DFT results

Compound & Symmetry & Case & Theory & Result \\
\hline
FeSi2 & Cmce & B on Si's site, site 16g at 0.13 0.04 0.73 & r2SCAN with HSE06 band edges & number of unpaired spins in charge state 0 1; number of unpaired spins in charge state -1 0.00 \\
CeNdO2Br2 & P4mm & - & r2SCAN+rVV10 & Ce local moment (Nd 4f moments not included) 0.93 μ_B \\
Rb2SbBr6 & Fm-3m & (110) surface, ending in half a plane of Br over Rb2SbBr2 & r2SCAN+rVV10 & directionally averaged tensile surface stress 0.0 N/m \\
(0 0 1)-oriented Cu2V2O7 surface & P-1, no. 2 & Cu termination above O, from the bulk band edges & r2SCAN & ionization potential (IP) 6.81 eV \\
K2NiF4-type Ca2GeO4 & - & germanium self-interstitial (Ge_i) & HSE06 & trap level E_t − E_v (4+/2+) 2.50 eV; trap depth E_c − E_t (4+/2+) 2.59 eV; trap level E_t − E_v (2+/0) 3.28 eV; trap depth E_c − E_t (2+/0) 1.80 eV; trap level E_t − E_v (0/-) 3.68 eV; trap depth E_c − E_t (0/-) 1.41 eV \\
(0 0 1)-oriented ordered Ge0.25Si0.75 surface & P-4m2, no. 115 & Si termination above Si and Si, from the bulk band edges & HSE06 & electron affinity 4.28 eV \\
CuSc0.233Ga0.767O2 & R-3m, no. 166 & randomly substituted solid solution & r2SCAN & cell volume per atom 11.3 A^3/atom \\
Zr3ON & R-3 & - & r2SCAN & cell volume per atom 14.4 A^3/atom \\